Computed values

GaAs (110) surface, bare before adsorption, with 26.6 × 10¹⁴ O atoms/cm² adsorbed, 1.35 nm² cell by r2SCAN+rVV10 (remark: a rebuilt layer, which a real surface needn't reach) => mean Bader charge (added O bonded to 1 As and 1 Ga, with at least one of those over 0.6 Å above it) -1.26 e, mean O-As bond length (added O bonded to 1 As and 1 Ga, with at least one of those over 0.6 Å above it) 1.763 Å, mean O-Ga bond length (added O bonded to 1 As and 1 Ga, with at least one of those over 0.6 Å above it) 1.825 Å
initially bare Cu2O(111), after adsorbing 9.7 HBr per nm², 1.24 nm² cell by r2SCAN+rVV10 (remark: a rebuilt layer, which a real surface needn't reach) => mean net atomic charge (Bader) of added H with 1 O neighbours 0.63 e, d_H-O (avg.), added H bound to 1 O 0.994 angstrom
β-Si<sub>3</sub>N<sub>4</sub>(10-10) with 9.1 × 10¹⁴ H atoms/cm² adsorbed on the previously clean surface, 1.32 nm² cell by r2SCAN+rVV10 (remark: a rebuilt layer, which a real surface needn't reach) => mean net atomic charge (Bader) of added H with 1 Si neighbours -0.72 e, d_H-Si (avg.), added H bound to 1 Si 1.484 angstrom
initially clean amorphous Al<sub>2</sub>O<sub>3</sub> with 5.4 O atoms per nm² each replaced by 2 Cl, 1.11 nm² cell by r2SCAN+rVV10 (remark: a rebuilt layer, which a real surface needn't reach; one patch of a glass that a learned potential made) => mean net atomic charge (Bader) of added Cl with 2 Al neighbours -0.83 e, d_Cl-Al (avg.), added Cl bound to 2 Al 2.320 angstrom
initially bare rutile SnO2(110), after replacing 3.1 O per nm² by 2 Br each, 1.29 nm² cell by r2SCAN+rVV10 (remark: sensitive to the slab's thickness) => mean net atomic charge (Bader) of added Br with 1 Sn neighbours -0.51 e, d_Br-Sn (avg.), added Br bound to 1 Sn 2.518 angstrom
initially bare Ru(0001), after adsorbing 4.0 I per nm², 0.76 nm² cell by r2SCAN+rVV10 => mean q<sub>Bader</sub> of added I (fcc hollow, bonded to 3 Ru) -0.23 e, mean bond length d_I–Ru of an fcc-site I adatom bonded to 3 Ru 2.736 angstrom
iridium (111) surface, bare before adsorption, with 15.7 × 10¹⁴ H atoms/cm² adsorbed, 0.76 nm² cell by r2SCAN+rVV10 => mean net atomic charge (Bader) of added H with 1 Ir neighbours -0.04 e, d_H-Ir (avg.), added H bound to 1 Ir 1.584 angstrom
Si(100)-p(2×2) + 13.5 N/nm², adsorbed on the bare buckled-dimer surface, 1.18 nm² cell by r2SCAN+rVV10 (remark: a rebuilt layer, which a real surface needn't reach) => ⟨Q<sub>Bader</sub>⟩ for added N bound to 3 Si, the highest of which is more than 0.6 Å above it -2.36 e, average N-Si bond length for added N bonded to 3 Si (at least one of them more than 0.6 Å above the N) 1.764 angstrom
tungsten (100) surface, bare before adsorption, with 5.0 × 10¹⁴ F atoms/cm² adsorbed, 0.80 nm² cell by r2SCAN+rVV10 (remark: r2SCAN+rVV10's magnetism here may be an artefact) => mean net atomic charge (Bader) of added F with 1 W neighbours -0.65 e, d_F-W (avg.), added F bound to 1 W 1.872 angstrom
niobium (110) surface, bare before adsorption, with 1.1 × 10¹⁴ F atoms/cm² adsorbed, 0.92 nm² cell by r2SCAN+rVV10 => mean net atomic charge (Bader) of added F with 3 Nb neighbours -0.80 e, d_F-Nb (avg.), added F bound to 3 Nb 2.237 angstrom
initially clean rutile GeO<sub>2</sub>(110) with 1.9 adsorbed HF molecules per nm², 1.07 nm² cell by r2SCAN+rVV10 (remark: sensitive to the slab's thickness) => mean net atomic charge (Bader) of added H with 1 O neighbours 0.65 e, d_H-O (avg.), added H bound to 1 O 0.973 angstrom
copper (100) surface, bare before adsorption, with 11.8 × 10¹⁴ S atoms/cm² adsorbed, 1.01 nm² cell by r2SCAN+rVV10 (remark: a rebuilt layer, which a real surface needn't reach) => ⟨Q<sub>Bader</sub>⟩ for added S bound to 6 Cu, the highest of which is more than 0.6 Å above it -0.77 e, average S-Cu bond length for added S bonded to 6 Cu (at least one of them more than 0.6 Å above the S) 2.357 angstrom
surface obtained by adsorbing 5.5 HF per nm² on the bare (001) face of anatase TiO<sub>2</sub>, 1.28 nm² cell by r2SCAN+rVV10 (remark: a rebuilt layer, which a real surface needn't reach; the starting surface has a lower form) => mean net atomic charge (Bader) of added H with 1 O neighbours 0.64 e, d_H-O (avg.), added H bound to 1 O 0.977 angstrom
initially clean amorphous InGaZnO<sub>4</sub> after adsorption of 7.7 HBr/nm², 1.16 nm² cell by r2SCAN+rVV10 (remark: a rebuilt layer, which a real surface needn't reach; one patch of a glass that a learned potential made) => mean net atomic charge (Bader) of added Br with 1 In neighbours -0.53 e, d_Br-In (avg.), added Br bound to 1 In 2.517 angstrom
GaN(0001) with every outermost Ga singly capped (NH<sub>2</sub>:NH<sub>3</sub> = 3:1), after adsorptive uptake of 3.8 HCl nm⁻², 1.05 nm² cell by r2SCAN+rVV10 (remark: a rebuilt layer, which a real surface needn't reach; the polar slab has an unscreened field) => mean Bader charge (added Cl held by hydrogen bonds alone) -0.77 e
hydroxyl-terminated MgO(111) slab with 13.1 bridging OH per nm², modified by substituting Br for 3.3 OH per nm², 0.92 nm² cell by r2SCAN+rVV10 => mean net atomic charge (Bader) of added Br with 3 Mg neighbours -0.85 e, d_Br-Mg (avg.), added Br bound to 3 Mg 2.747 angstrom
4H-SiC(000-1), with one H on each top C atom, after adsorbing 6.1 HF per nm², 0.98 nm² cell by r2SCAN+rVV10 (remark: a rebuilt layer, which a real surface needn't reach; on the hexagonally stacked one of this polytype's two terraces) => mean net atomic charge (Bader) of added F with 1 Si neighbours -0.87 e, d_F-Si (avg.), added F bound to 1 Si 1.580 angstrom
low quartz SiO<sub>2</sub>(0001) with 9.7 F per square nanometre plus 2.8 adsorbed HF per square nanometre, 1.44 nm² cell by r2SCAN+rVV10 (remark: a rebuilt layer, which a real surface needn't reach) => mean net atomic charge (Bader) of added H with 1 O neighbours 0.63 e, d_H-O (avg.), added H bound to 1 O 0.969 angstrom
rearranged bare monoclinic ZrO<sub>2</sub>(001) after adsorption of 8.4 HF/nm², 1.07 nm² cell by r2SCAN+rVV10 (remark: a rebuilt layer, which a real surface needn't reach) => mean net atomic charge (Bader) of added F with 2 Zr neighbours -0.77 e, d_F-Zr (avg.), added F bound to 2 Zr 2.149 angstrom
gold (100) surface, bare before adsorption, with 3.0 × 10¹⁴ S atoms/cm² adsorbed, 1.34 nm² cell by r2SCAN+rVV10 => mean net atomic charge (Bader) of added S with 4 Au neighbours -0.33 e, d_S-Au (avg.), added S bound to 4 Au 2.486 angstrom
rearranged bare monoclinic HfO<sub>2</sub>(001) after adsorption of 11.4 HBr/nm², 1.05 nm² cell by r2SCAN+rVV10 (remark: a rebuilt layer, which a real surface needn't reach) => mean net atomic charge (Bader) of added Br with 1 Hf neighbours -0.61 e, d_Br-Hf (avg.), added Br bound to 1 Hf 2.589 angstrom